Computed values

crystal	case	method	d(Si-O) of the new bond, product [Å]	d(C-O) of the new bond, product [Å]
low-cristobalite SiO2(101) with 4.9 single silanol groups per square nanometre	reaction O-SiH2Me* + O3 → O-SiH2(OOOMe)* (oxidant's insertion; following O-H* + SiH3Me → O-SiH2Me* + H2; the grafted Si is bonded to one O of the surface), 1.63 nm² supercell	r2SCAN+rVV10	1.68	1.43